monoclinic SnBaS$_{2}$ (Pm, #6) was studied in PET-OMAD-S (machine-learned potential), where its formation enthalpy equals -1.33 eV per atom.
Within rVV10, monoclinic HgPO2I (P21/m) (remark: doubtful: it relaxed to a cell whose proportions differ from the given one's by over 8%) is found to have a formation enthalpy of -0.98 eV per atom.
monoclinic ZrGe$_{3}$S$_{2}$Se$_{6}$ (Pm, #6) was studied in HSE06+D3(BJ), where its formation enthalpy equals -0.52 eV per atom.
Within HSE06, half-Heusler BiRhTi is found to have a formation enthalpy of -0.74 eV per atom.
trigonal ReWS$_{3}$Te (P3m1, #156) was studied in HSE06+D3(BJ), where its formation enthalpy equals -0.57 eV per atom.
Within PBEsol, orthorhombic MgBaS$_{2}$ (Cmcm, #63) is found to have a formation enthalpy of -1.78 eV per atom.
Au2In2Se3S (Pm) was studied in PET-MAD-S 1.6+D3(BJ) (machine-learned potential), where its formation enthalpy equals -0.45 eV per atom.
Within PBEsol, tetragonal AlFeGe (P4/nmm, #129) is found to have a formation enthalpy of -0.30 eV per atom.
orthorhombic ZnCd$_{2}$SeS$_{2}$ (Cmc2$_{1}$, #36) was studied in PBEsol, where its formation enthalpy equals -0.66 eV per atom.
orthorhombic SnPd$_{3}$ (Pmmn, #59) was studied in r2SCAN+rVV10, where its formation enthalpy equals -0.52 eV per atom.
Within r2SCAN, Ta5NbSi4 (P4/m) is found to have a formation enthalpy of -0.61 eV per atom.
Y4GaN5 (Immm) was studied in r2SCAN, where its formation enthalpy equals -1.51 eV per atom.